DFT results

PBEsol gives (0001) cleavage through a layer of substitutional Ni on Co sites in cobalt (Co) (P63/mmc, #194) (nickel sheet concentration 4.78/nm², equivalent to 1 in every 4 primitive planar cells, neutral supercell, split at an interlayer distance of 1.98 Å) (remark: this method missed its lab check) a change in relaxed ideal work of fracture per Ni atom (energy at the new surface minus that in the bulk, negative if embrittling) of -0.08 eV and a relative change in relaxed cleavage energy compared with the pristine crystal of -1.2 %.